According to HSE06-D3(BJ)//r²SCAN+rVV10, the reaction AlCl3(g) → AlCl2* + Cl* (dissociative adsorption; AlCl2 goes to the N atom and Cl to the Al atom) at two bonded surface atoms (bare Al and bare N) on clean AlN(11-20) (1.07 nm² cell) (remark: its k-points omit Γ, so the gap may be too wide) has a calculated electronic gap of the thin slab model with its surface states prior to the reaction step of 4.75 eV, a highest occupied orbital energy E<sub>HOMO</sub> of the unreacted slab (vacuum level at zero) of -6.55 eV, an E<sub>LUMO</sub> of the slab vs. vacuum (before the step) of -1.80 eV and a calculated gap between the highest occupied and lowest unoccupied levels of the thin slab bearing the adsorbed products (surface states included) of 4.31 eV.
According to HSE06-D3(BJ)//r²SCAN+rVV10, the etch step *Al + *OH + HF(g) + NH3(g) → *Al-F + H2O(g) + NH3(g) (HF turning OH into H2O, with NH3 as the proton's relay) on Al<sub>2</sub>O<sub>3</sub>(1-102) (α phase) with a hydroxylated surface of 4.1 terminal and 4.1 bridging OH per square nanometre (cell area 1.22 nm²) has a calculated thin-slab bandgap (before the etch step, surface states included) of 6.15 eV, a slab valence band maximum (VBM) including surface states, relative to vacuum, before reaction of -7.38 eV, an energy of the lowest unoccupied state of the initial slab, referenced to vacuum of -1.23 eV, a calculated HOMO–LUMO gap of the thin slab after the step (including surface states, any gaseous product removed) of 6.04 eV, a position of the slab's highest occupied electronic level after the step and loss of any gaseous product (vacuum level set to zero) of -7.63 eV and an E<sub>LUMO</sub> − E<sub>vac</sub> of the slab (after the step, any gaseous product desorbed) of -1.59 eV.
At the HSE06-D3(BJ)//r²SCAN+rVV10 level, the reaction O-SiF3* + H2O → O-SiF2(OH)* + HF (co-reactant's ligand exchange; following O-H* + SiF4 → O-SiF3* + HF; the grafted Si is bonded to one O of the surface) on (101) surface of α-cristobalite SiO<sub>2</sub> with 4.9 Q³ silanols per nm² (cell area 1.63 nm²) shows a calculated electronic gap of the thin slab model with its surface states prior to the reaction step of 7.75 eV, a highest occupied orbital energy E<sub>HOMO</sub> of the unreacted slab (vacuum level at zero) of -9.20 eV, an E<sub>LUMO</sub> of the slab vs. vacuum (before the step) of -1.45 eV, a calculated band gap of the thin slab at the transition state (surface states included) of 7.83 eV, a calculated HOMO–LUMO gap of the thin slab after reaction (including surface states, any gaseous by-product removed) of 7.61 eV and an ε<sub>HOMO</sub> of the product slab relative to the vacuum level after removal of any volatile product of -9.14 eV.
At the r²SCAN+rVV10 level, the etch step (*Si)2(*SiH)Si(NH2) + H2O(g) + H2O(g) → (*Si)2Si(NH2)(OH) + *SiH2 + H2O(g) (H2O breaking the Si-Si dimer bond, with a second H2O as the proton's relay) on silicon (100)-(2×1) surface whose dimers each carry one NH<sub>2</sub> and one H, with NH<sub>2</sub> always on the same side of the row (cell area 1.18 nm²) (remark: its k-points omit Γ, so the gap may be too wide; the saddle may be that of another motion) shows a calculated thin-slab band gap including surface states at the transition state of 1.35 eV.
According to HSE06-D3(BJ)//r²SCAN+rVV10, the etch step (*Si)Si(OH)3 + H2O(g) → *SiH + Si(OH)4(g) (H2O breaking the last Si-Si back bond; once the site has reacted with 2 H2O) on Si<sub>0.5</sub>Ge<sub>0.5</sub>(100)-2×1 with one H saturating the dangling bond of each dimer atom (initial-state bond distances at the Si site: 1.63, 1.64 and 1.64 Å to O, 2.35 Å to another Si, with the 2.35 Å bond breaking, surface cell of 1.22 nm²) (remark: its k-points omit Γ, so the gap may be too wide; may include the relief of strain in an etched pit; one random arrangement of the alloy) has a calculated HOMO–LUMO gap of the thin slab after the step (including surface states, any gaseous product removed) of 2.23 eV, a position of the slab's highest occupied electronic level after the step and loss of any gaseous product (vacuum level set to zero) of -5.28 eV and an E<sub>LUMO</sub> − E<sub>vac</sub> of the slab (after the step, any gaseous product desorbed) of -3.05 eV.
According to HSE06-D3(BJ)//r²SCAN+rVV10, the etch step (*N)2(*NH)HfF + HCl(g) → (*N)2HfClF···*NH2 (HCl adding across the Hf-N back bond (to *NH); Hf in place of the reacting Si atom; the site also has a dative bond to *NH) on β-Si<sub>3</sub>N<sub>4</sub>(0001) with NH<sub>2</sub> and NH coverages of 6.0 and 6.0 nm⁻² (cell area 1.50 nm²) has a calculated thin-slab bandgap (before the etch step, surface states included) of 4.34 eV, a slab valence band maximum (VBM) including surface states, relative to vacuum, before reaction of -5.14 eV, an energy of the lowest unoccupied state of the initial slab, referenced to vacuum of -0.80 eV, a calculated HOMO–LUMO gap of the thin slab after the step (including surface states, any gaseous product removed) of 4.66 eV, a position of the slab's highest occupied electronic level after the step and loss of any gaseous product (vacuum level set to zero) of -5.62 eV and an E<sub>LUMO</sub> − E<sub>vac</sub> of the slab (after the step, any gaseous product desorbed) of -0.96 eV.
According to HSE06-D3(BJ)//r²SCAN+rVV10, the etch step (*Ge)2(*GeF)GeF + Br2(g) → (*Ge)2GeBrF + *GeBrF (Br2 breaking the Ge-Ge dimer bond) on Ge(100)-(2×1), with one F on each dimer atom (1.28 nm² cell) (remark: its k-points omit Γ, so the gap may be too wide) has a calculated thin-slab bandgap (before the etch step, surface states included) of 1.75 eV, a slab valence band maximum (VBM) including surface states, relative to vacuum, before reaction of -7.59 eV, an energy of the lowest unoccupied state of the initial slab, referenced to vacuum of -5.84 eV and a calculated gap between the highest occupied and lowest unoccupied levels of the thin slab with adsorbed products, including surface states of 1.73 eV.
According to HSE06-D3(BJ)//r²SCAN+rVV10, the reaction O-H* + WF6 → O-WF5* + HF (first ligand exchange) on (-111) surface of monoclinic HfO<sub>2</sub>, hydroxylated with 2.3 terminal and 2.3 bridging OH plus 2.3 H<sub>2</sub>O per nm² (cell area 1.31 nm²) has a calculated electronic gap of the thin slab model with its surface states prior to the reaction step of 5.85 eV, a highest occupied orbital energy E<sub>HOMO</sub> of the unreacted slab (vacuum level at zero) of -7.28 eV, an E<sub>LUMO</sub> of the slab vs. vacuum (before the step) of -1.43 eV and a calculated band gap of the thin slab at the transition state (surface states included) of 3.78 eV.
At the HSE06-D3(BJ)//r²SCAN+rVV10 level, the reaction Al(CH3)2* → AlCH3* + CH3* (decomposition of an adsorbed fragment; the group's CH3 moves to a surface Ga atom that is bonded to its site, and its Al atom bonds to a surface P atom that is two bonds from its site) at two bonded surface atoms (Ga-CH3 and P-Al(CH3)2) on otherwise clean GaP(110) (1.25 nm² cell) (remark: its k-points omit Γ, so the gap may be too wide; the initial surface has a lower form; the surface rearranged as it relaxed) shows a calculated electronic gap of the thin slab model with its surface states prior to the reaction step of 2.40 eV, a highest occupied orbital energy E<sub>HOMO</sub> of the unreacted slab (vacuum level at zero) of -5.58 eV and an E<sub>LUMO</sub> of the slab vs. vacuum (before the step) of -3.18 eV.
According to HSE06-D3(BJ)//r²SCAN+rVV10, the etch step CF3I(g) → CF3 (on 1 O) + I (on 2 Zn) (CF3I breaking its C-I bond) on clean (10-10) face of ZnO in the wurtzite structure (cell area 1.34 nm²) has a calculated thin-slab bandgap (before the etch step, surface states included) of 2.51 eV, a slab valence band maximum (VBM) including surface states, relative to vacuum, before reaction of -6.72 eV, an energy of the lowest unoccupied state of the initial slab, referenced to vacuum of -4.22 eV, a calculated thin-slab band gap including surface states at the transition state of 1.88 eV and a calculated gap between the highest occupied and lowest unoccupied levels of the thin slab with adsorbed products, including surface states of 2.56 eV.